Relaxed structures from a DFT study of Sn substituting for Si at the coincidence interface of Si-terminated CoSi2(111) with Ru(0001)

They can include metastable forms and reference structures, such as a clean host or a free molecule. Learned potentials proposed many of the starting structures, and made any amorphous part.

A periodic cell (Co35Ru52Si69Sn), relaxed in r2SCAN with the first 34 atoms held:
157
Lattice="9.3964 3.255 0 -7.5171 6.51 0 5.6379 -1.085 23.7908" pbc="T T T"
Ru 3.912 2.855 18.976
Ru 2.38 4.944 18.976
Ru 4.955 5.226 18.976
Ru 8.289 0.727 19.127
Ru 1.214 2.445 19.085
Ru 6.659 3.095 19.085
Ru 12.126 3.571 19.127
Ru 7.745 5.472 19.127
Ru 3.374 7.486 19.085
Ru 5.478 0.576 19.239
Ru -0.377 4.727 19.239
Ru 6.146 7.722 19.239
Ru 9.387 3.257 19.702
Si 7.393 1.989 21.032
Si 11.482 2.164 21.032
Si -1.889 5.427 21.043
Si 9.285 5.617 21.032
Si 3.792 1.95 21.06
Si 1.656 5.5 21.06
Si 5.798 5.575 21.06
Co 3.749 4.342 21.362
Co 9.461 1.158 21.522
Co 7.531 4.242 21.522
Co 11.167 4.371 21.522
Co 5.596 1.034 21.928
Co -0.04 4.396 21.928
Co 5.69 7.596 21.928
Si 1.897 3.27 22.482
Si 5.603 3.274 22.482
Si 9.387 3.257 22.494
Si 3.747 6.482 22.482
Si 7.528 0.05 22.628
Si 13.093 3.25 22.628
Si 7.539 6.47 22.628
Si -1.889 5.425 0.12
Si 3.772 2.182 0.167
Si 1.87 5.4 0.167
Si 5.608 5.438 0.167
Si -0.012 2.169 0.361
Si -5.646 5.427 0.361
Si -0.009 8.676 0.36
Co -3.724 4.328 0.967
Co 3.75 4.338 0.954
Co -0.023 4.383 0.967
Co -1.92 7.558 0.968
Co 1.912 1.109 1.07
Co 7.463 4.36 1.069
Co 1.871 7.543 1.069
Si 5.595 3.227 1.772
Si -1.875 3.277 1.799
Si 1.866 3.292 1.769
Si 9.386 3.251 1.797
Si -3.754 6.48 1.805
Si -0.038 6.504 1.805
Si 3.784 6.49 1.77
Si 1.883 1.077 3.348
Si -3.763 4.335 3.296
Si -0.007 4.338 3.294
Si 3.754 4.335 3.276
Si 7.503 4.341 3.346
Si -1.892 7.584 3.295
Si 1.866 7.578 3.346
Co 5.616 3.247 4.061
Co 9.388 3.245 4.068
Co -1.893 3.26 4.089
Co 1.887 3.257 4.054
Co -3.753 6.499 4.1
Co -0.019 6.49 4.098
Co 3.754 6.491 4.058
Si -0.001 2.168 4.785
Si 7.501 2.158 4.795
Si 3.753 8.663 4.805
Si 3.751 2.162 4.866
Si -1.89 5.412 4.88
Si 1.874 5.41 4.858
Si 5.624 5.417 4.852
Si 1.905 3.249 6.346
Si 9.386 3.237 6.337
Si 5.606 3.265 6.345
Si 3.738 6.484 6.35
Si -1.926 3.266 6.377
Si 0 6.441 6.38
Si -3.739 6.517 6.384
Co 7.457 2.109 7.072
Co -0.006 2.208 7.052
Co 3.782 8.655 7.087
Co 3.78 2.191 7.206
Co -1.889 5.407 7.209
Co 1.892 5.372 7.188
Co 5.58 5.422 7.18
Si 7.504 4.317 7.728
Si 1.879 1.071 7.803
Si 1.875 7.578 7.795
Si 5.581 1.048 7.986
Si 3.737 4.322 8.026
Si 0.001 4.361 8.004
Si 5.637 7.571 7.988
Si 0.042 2.146 9.247
Si 7.413 2.006 9.311
Si 3.815 8.691 9.331
Si 5.554 5.35 9.439
Si 3.763 2.203 9.503
Si 1.926 5.444 9.473
Si -1.89 5.46 9.469
Co 7.602 4.103 9.91
Co 1.825 1.09 10.05
Co 1.886 7.707 10.02
Co 0.055 4.537 10.43
Co 5.638 7.599 10.382
Co 5.546 1.004 10.482
Co 3.765 4.35 10.613
Si 1.701 3.11 10.925
Si 5.876 3.182 10.93
Sn 7.619 6.242 10.937
Si 3.654 6.76 10.939
Si 3.532 0.002 10.959
Si 9.425 3.269 10.998
Si 0.139 6.729 10.992
Ru -1.888 5.467 12.355
Ru 7.867 3.956 12.744
Ru 2.016 8.101 12.74
Ru 1.365 0.985 12.76
Ru 4.12 1.196 12.912
Ru 6.72 1.453 12.873
Ru -0.172 3.235 12.949
Ru 0.839 5.594 12.932
Ru 4.769 8.373 12.871
Ru 2.546 3.463 13.018
Ru 5.126 3.751 13.015
Ru 3.581 5.833 13.023
Ru 6.213 6.239 13.028
Ru 2.74 0.244 14.923
Ru 6.708 3.016 14.943
Ru 9.385 3.263 14.874
Ru 7.807 5.516 14.932
Ru 0.702 7.269 14.926
Ru 3.42 7.574 14.941
Ru 5.505 0.454 14.955
Ru 1.139 2.447 14.966
Ru 3.926 2.704 15.028
Ru -0.496 4.779 14.983
Ru 2.247 5.017 15.037
Ru 6.221 7.832 14.988
Ru 5.054 5.291 15.057
Ru 9.505 1.724 17.045
Ru 2.422 3.377 16.972
Ru 5.256 3.66 16.975
Ru 7.995 3.921 17.045
Ru 3.567 5.992 16.976
Ru 4.072 1.12 17.058
Ru 6.791 1.426 17.083
Ru -0.302 3.168 17.086
Ru 10.656 4.127 17.051
Ru -1.89 5.435 17.137
Ru 0.795 5.677 17.061
Ru 6.373 6.236 17.061
Ru 4.747 8.444 17.086

A slab (Co35Ru52Si69Sn), relaxed in r2SCAN with the first 34 atoms held:
157
Lattice="9.3964 3.255 0 -7.5171 6.51 0 0 0 34.78" pbc="T T F"
Ru 3.912 2.855 12.574
Ru 2.38 4.944 12.574
Ru 4.955 5.226 12.574
Ru -1.651 2.217 12.725
Ru 1.214 2.445 12.683
Ru 6.659 3.095 12.683
Ru -4.788 6.826 12.725
Ru 0.772 7.237 12.725
Ru 3.374 7.486 12.683
Ru -3.25 4.467 12.837
Ru -0.377 4.727 12.837
Ru -2.039 7.086 12.837
Ru 9.387 3.257 13.3
Si -0.111 2.362 14.631
Si -5.432 5.419 14.631
Si -1.889 5.427 14.641
Si -0.124 8.499 14.631
Si 3.792 1.951 14.658
Si 1.656 5.5 14.658
Si 5.798 5.575 14.658
Co 3.749 4.342 14.96
Co 1.771 1.116 15.12
Co 7.531 4.242 15.12
Co 1.944 7.668 15.12
Co -3.706 4.341 15.526
Co -0.04 4.396 15.526
Co -1.921 7.544 15.526
Si 1.897 3.27 16.08
Si 5.603 3.274 16.08
Si 9.387 3.257 16.092
Si 3.747 6.482 16.08
Si -1.857 3.215 16.226
Si -3.821 6.505 16.226
Si 0.011 6.56 16.226
Ru 1.298 0.908 6.505
Ru -3.039 2.942 6.517
Ru -0.306 3.17 6.52
Ru 2.449 3.412 6.504
Ru 5.206 3.676 6.503
Ru 7.95 3.931 6.504
Ru -4.63 5.183 6.52
Ru -1.886 5.424 6.523
Ru 0.841 5.671 6.517
Ru 3.6 5.933 6.504
Ru -3.463 7.665 6.517
Ru -0.722 7.922 6.519
Ru 2.006 8.181 6.505
Ru -1.592 2.255 8.539
Ru 1.123 2.482 8.517
Ru 3.912 2.736 8.514
Ru 6.674 2.993 8.517
Ru 9.387 3.256 8.533
Ru 2.28 5.003 8.514
Ru 5.059 5.282 8.514
Ru -4.779 6.754 8.539
Ru 0.709 7.266 8.539
Ru 3.455 7.546 8.518
Ru -3.184 4.534 8.562
Ru -0.466 4.75 8.562
Ru -2.012 6.995 8.561
Ru 2.43 3.394 10.542
Ru 5.231 3.674 10.542
Ru 3.588 5.96 10.542
Ru -3.04 2.961 10.634
Ru 0.824 5.664 10.635
Ru -3.448 7.659 10.634
Ru 1.266 0.893 10.66
Ru -0.296 3.168 10.681
Ru 7.978 3.916 10.661
Ru -4.642 5.178 10.681
Ru -1.888 5.428 10.723
Ru -0.728 7.937 10.682
Ru 2.003 8.217 10.661
Si 3.747 4.343 17.513
Si 1.848 1.096 17.563
Si 7.51 4.319 17.562
Si 1.888 7.611 17.561
Si -3.768 4.337 17.752
Si -0.009 4.347 17.752
Si -1.893 7.599 17.753
Co 1.914 3.243 18.365
Co 5.616 3.307 18.366
Co 9.385 3.256 18.36
Co 3.712 6.478 18.367
Co -1.884 3.211 18.474
Co -3.81 6.528 18.473
Co 0.027 6.54 18.473
Si 0.026 2.156 19.183
Si 3.766 2.193 19.196
Si -5.679 5.4 19.181
Si -1.889 5.426 19.215
Si 1.878 5.398 19.203
Si 5.6 5.432 19.206
Si -0.018 8.72 19.182
Si 1.876 3.251 20.703
Si 5.626 3.267 20.704
Si 9.386 3.256 20.694
Si 3.739 6.506 20.704
Si -1.89 3.254 20.762
Si -3.77 6.51 20.761
Si -0.01 6.514 20.761
Co 0 2.163 21.477
Co 3.754 2.176 21.483
Co -5.659 5.418 21.475
Co -1.889 5.425 21.505
Co 1.87 5.414 21.494
Co 5.616 5.43 21.498
Co -0.012 8.695 21.476
Si 1.873 1.08 22.242
Si 3.746 4.336 22.248
Si 7.506 4.346 22.246
Si 1.861 7.593 22.241
Si -3.777 4.341 22.254
Si -0.009 4.33 22.254
Si -1.888 7.601 22.251
Si -0.007 2.166 23.788
Si 3.75 2.168 23.783
Si -5.651 5.421 23.786
Si -1.891 5.423 23.804
Si 1.867 5.417 23.798
Si 5.624 5.425 23.802
Si -0.015 8.684 23.786
Co 1.874 1.08 24.542
Co 3.748 4.333 24.547
Co 7.505 4.341 24.55
Co -1.89 7.594 24.55
Co 1.862 7.59 24.541
Co -3.773 4.341 24.556
Co -0.012 4.332 24.556
Si 1.871 3.245 25.343
Si 5.628 3.249 25.343
Si -1.892 3.252 25.344
Si 9.386 3.251 25.326
Si -3.766 6.509 25.349
Si -0.013 6.503 25.34
Si 3.744 6.505 25.331
Si 1.86 1.076 26.846
Si 3.747 4.348 26.849
Si -1.884 7.587 26.85
Si 1.865 7.591 26.842
Si -3.767 4.344 26.855
Si -0.009 4.329 26.854
Si 7.497 4.338 26.851
Co -1.891 3.249 27.635
Co 9.369 3.25 27.611
Co 1.856 3.257 27.63
Co 5.641 3.26 27.631
Co -3.77 6.488 27.638
Co -0.004 6.492 27.627
Co 3.752 6.518 27.616
Si -0.015 2.154 28.268
Si -5.669 5.425 28.264
Si -1.879 5.418 28.276
Si 1.882 5.431 28.267
Si 5.619 5.431 28.271
Si -0.007 8.656 28.265
Sn 3.75 2.163 28.924

A slab (Co35Ru52Si69Sn), relaxed in r2SCAN with the first 34 atoms held:
157
Lattice="9.3964 3.255 0 -7.5171 6.51 0 0 0 34.78" pbc="T T F"
Ru 3.912 2.855 12.574
Ru 2.38 4.944 12.574
Ru 4.955 5.226 12.574
Ru -1.651 2.217 12.725
Ru 1.214 2.445 12.683
Ru 6.659 3.095 12.683
Ru -4.788 6.826 12.725
Ru 0.772 7.237 12.725
Ru 3.374 7.486 12.683
Ru -3.25 4.467 12.837
Ru -0.377 4.727 12.837
Ru -2.039 7.086 12.837
Ru 9.387 3.257 13.3
Si -0.111 2.362 14.631
Si -5.432 5.419 14.631
Si -1.889 5.427 14.641
Si -0.124 8.499 14.631
Si 3.792 1.951 14.658
Si 1.656 5.5 14.658
Si 5.798 5.575 14.658
Co 3.749 4.342 14.96
Co 1.771 1.116 15.12
Co 7.531 4.242 15.12
Co 1.944 7.668 15.12
Co -3.706 4.341 15.526
Co -0.04 4.396 15.526
Co -1.921 7.544 15.526
Si 1.897 3.27 16.08
Si 5.603 3.274 16.08
Si 9.387 3.257 16.092
Si 3.747 6.482 16.08
Si -1.857 3.215 16.226
Si -3.821 6.505 16.226
Si 0.011 6.56 16.226
Ru 1.298 0.908 6.505
Ru -3.038 2.942 6.517
Ru -0.306 3.17 6.52
Ru 2.449 3.412 6.504
Ru 5.206 3.677 6.503
Ru 7.95 3.932 6.504
Ru -4.63 5.183 6.52
Ru -1.886 5.425 6.523
Ru 0.841 5.671 6.517
Ru 3.6 5.933 6.504
Ru -3.463 7.665 6.517
Ru -0.721 7.923 6.519
Ru 2.006 8.181 6.505
Ru -1.592 2.255 8.54
Ru 1.123 2.482 8.517
Ru 3.912 2.736 8.514
Ru 6.674 2.994 8.517
Ru 9.388 3.256 8.533
Ru 2.28 5.003 8.514
Ru 5.059 5.282 8.514
Ru -4.779 6.754 8.539
Ru 0.709 7.266 8.539
Ru 3.455 7.546 8.518
Ru -3.184 4.534 8.562
Ru -0.466 4.75 8.563
Ru -2.012 6.995 8.561
Ru 2.43 3.394 10.542
Ru 5.231 3.674 10.542
Ru 3.588 5.96 10.542
Ru -3.04 2.961 10.634
Ru 0.824 5.664 10.635
Ru -3.448 7.659 10.634
Ru 1.266 0.893 10.66
Ru -0.296 3.168 10.681
Ru 7.978 3.916 10.661
Ru -4.642 5.178 10.681
Ru -1.888 5.429 10.723
Ru -0.728 7.937 10.682
Ru 2.003 8.217 10.661
Si 3.749 4.345 17.512
Si 1.85 1.098 17.562
Si 7.51 4.321 17.563
Si 1.89 7.613 17.562
Si -3.764 4.34 17.753
Si -0.006 4.348 17.752
Si -1.892 7.601 17.752
Co 1.918 3.244 18.366
Co 5.615 3.308 18.367
Co 9.387 3.259 18.359
Co 3.715 6.48 18.366
Co -1.881 3.213 18.475
Co -3.808 6.533 18.473
Co 0.029 6.542 18.473
Si 0.03 2.159 19.183
Si 3.769 2.195 19.205
Si -5.675 5.404 19.176
Si -1.887 5.428 19.215
Si 1.881 5.399 19.199
Si 5.603 5.435 19.206
Si -0.017 8.723 19.177
Si -0.006 0.007 20.692
Si 1.881 3.252 20.704
Si 5.629 3.275 20.704
Si 3.745 6.51 20.703
Si -1.885 3.259 20.764
Si -3.761 6.518 20.762
Si -0.007 6.518 20.76
Co 0.005 2.167 21.479
Co 3.761 2.183 21.495
Co -5.649 5.427 21.467
Co -1.883 5.43 21.506
Co 1.875 5.415 21.487
Co 5.621 5.436 21.499
Co -0.011 8.702 21.468
Si 1.88 1.085 22.248
Si 1.868 7.599 22.207
Si -3.772 4.348 22.258
Si -0.002 4.335 22.258
Si 3.751 4.343 22.257
Si 7.51 4.35 22.251
Si -1.881 7.608 22.258
Si -0.001 2.174 23.787
Si 3.759 2.174 23.801
Si -5.64 5.429 23.78
Si -1.887 5.427 23.802
Si 1.872 5.417 23.793
Si 5.634 5.431 23.799
Si -0.01 8.696 23.78
Co 1.87 7.596 24.461
Co 1.884 1.084 24.553
Co -0.004 4.33 24.565
Co 3.751 4.338 24.56
Co -3.76 4.351 24.564
Co 7.505 4.352 24.558
Co -1.879 7.604 24.561
Si -0.003 0.066 25.33
Si -0.061 6.476 25.343
Si 3.809 6.48 25.337
Si 1.877 3.25 25.352
Si -1.885 3.259 25.364
Si 5.635 3.258 25.352
Si -3.757 6.515 25.357
Si 1.879 1.086 26.865
Si -3.765 4.346 26.875
Si -0.005 4.345 26.876
Si 3.752 4.342 26.872
Si 7.514 4.344 26.872
Si -1.882 7.601 26.87
Sn 1.873 7.597 26.914
Co 1.88 3.248 27.64
Co 5.627 3.258 27.64
Co -3.757 6.521 27.647
Co 0.003 0.11 27.729
Co -1.885 3.257 27.653
Co -0.098 6.463 27.746
Co 3.844 6.454 27.735
Si -0.008 2.231 28.341
Si 3.756 2.172 28.295
Si -1.933 5.391 28.348
Si 5.688 5.399 28.343
Si 1.867 5.336 28.423
Si -5.56 5.461 28.421
Si -0.075 8.733 28.423
